PET-OMAD-S (machine-learned potential) predicts that hexagonal Al₂LaPt₃ [P6/mmm] (applied [0001]–[11-20] shear of +6.75%) has an energy relative to the unstrained cell of 15.52 meV/atom and a shear stress of 4.091 GPa.
r²SCAN predicts that tetragonal GeO₄Si [I4₁md] (-1% [110] uniaxial strain) has an energy relative to the unstrained cell of 0.687 meV/atom and a uniaxial stress, positive in tension of -2.574 GPa.
r²SCAN predicts that orthorhombic Mg₄S₂Se₃Zn [Imm2] ((001) plane strained biaxially by -1.5%) has an energy relative to the unstrained cell of 1.965 meV/atom and a mean in-plane stress, positive in tension of -0.887 GPa.
MS-B86bl predicts that rhombohedral RaSSrTe [R3m] (+2% [0001] uniaxial strain) has an energy relative to the unstrained cell of 1.966 meV/atom and a uniaxial stress, positive in tension of 0.898 GPa.
PET-OMAD-S (machine-learned potential) gives tetragonal CsNa₂NbO₄ [I-42m] ((001) plane strained biaxially by -1%) an energy relative to the unstrained cell of 0.947 meV/atom and a mean in-plane stress, positive in tension of -0.858 GPa.
r²SCAN predicts that Mg2CaBN3 [P63/mmc] (-1.5% biaxial strain in the (0001) plane, other dimensions held) has an energy relative to the unstrained cell of 4.222 meV/atom and a mean in-plane stress, positive in tension of -3.270 GPa.
MACE-MPA-0 (machine-learned potential) predicts that orthorhombic Ga₂GeO₄ [Ama2] ((010) plane strained biaxially by +1%) has an energy relative to the unstrained cell of 1.116 meV/atom and a mean in-plane stress, positive in tension of 1.149 GPa.
vdW-DF predicts that Mg2Pd3Sb [P-3m1] (+1.2% biaxial strain in the (0001) plane) (remark: doubtful) has an energy relative to the unstrained cell of 2.915 meV/atom.
PET-OMAD-S (machine-learned potential) predicts that rhombohedral Al4C3 [R-3m] (+2% biaxial strain in the (10-10) plane) has an energy relative to the unstrained cell of 9.223 meV/atom and a mean in-plane stress, positive in tension of 6.260 GPa.
r²SCAN gives tetragonal GeHg₂Te₄ [I-4] (applied [001]–[100] shear of +2.25%) an energy relative to the unstrained cell of 0.944 meV/atom and a shear stress of 0.403 GPa.
PET-OMat-S (machine-learned potential) gives tetragonal GaNi₂Pd [P4/mmm] (+1.6% (110) biaxial strain, out-of-plane dimension fixed) an energy relative to the unstrained cell of 7.307 meV/atom and a mean in-plane stress, positive in tension of 5.527 GPa.
SevenNet-0 (machine-learned potential) predicts that DyTi2Co2 [I4/mmm] (+0.75% uniaxial strain along [100]) (remark: doubtful: it relaxed to a cell whose proportions differ from the given one's by over 8%) has an energy relative to the unstrained cell of 0.262 meV/atom and a uniaxial stress, positive in tension of 0.667 GPa.
r2SCAN+rVV10 predicts that rhombohedral CdPb₄STe₄ [R-3m] (+1% [1-100] uniaxial strain) has an energy relative to the unstrained cell of 0.454 meV/atom and a uniaxial stress, positive in tension of 0.470 GPa.
PET-OMat-S (machine-learned potential) predicts that MgPb5SSe5 [P2/m] (+4.5% biaxial strain in the (001) plane, other dimensions held) has an energy relative to the unstrained cell of 31.99 meV/atom and a mean in-plane stress, positive in tension of 3.476 GPa.
SCAN+rVV10 gives 1T-hafnium diselenide [P-3m1] (+1% [0001] uniaxial strain) (remark: doubtful: the pseudopotential, basis or grid may have caused an error) an energy relative to the unstrained cell of -0.165 meV/atom and a uniaxial stress, positive in tension of 0.273 GPa.
PBEsol gives Mg2HfO4 [C2/m] (-1.5% biaxial strain in the (100) plane) an energy relative to the unstrained cell of 4.592 meV/atom and a mean in-plane stress, positive in tension of -3.860 GPa.